{"formula": "o-Hf0.5Zr0.5O2(100)/a-SiO2 heterostructure", "case": "Zr atom (bonded to 7 O at 1.99 to 2.71 Å; 6.9 Å from the defect's centre; 1.3 Å into the orthorhombic Hf0.5Zr0.5O2 from the interface) at interstitial H (charge +1; 1.0 Å into the amorphous SiO2 from the interface) in a stack", "xc": "PBEsol ΔSCF on HSE06 geometries", "remark": "atoms' shifts narrowly missed their lab check; one small model of the interface; the alloy is an ordered stand-in", "core-level Zr 3d binding-energy shift (relative to the same atom without the defect) [eV]": 0.12, "initial-state part of the Zr 3d shift (relative to the same atom without the defect) [eV]": 0.12, "final-state (screening) part of the Zr 3d shift (relative to the same atom without the defect) [eV]": 0.00}